Computed values

Q: What does hybrid DFT (HSE06) give for tetragonal intermetallic TiNbCo$_2$Al$_{10}$ (I4/mmm, no. 139)?
A: The DOS near E$_F$ (about ±0.4 eV) is 0.314 states/eV per atom.